First-principles data

Crystal; Space group; Method; Cell volume per atom [Å3/atom]
ScNbCo₂Sb₂; Pmn2₁; DFT (r2SCAN); 17.8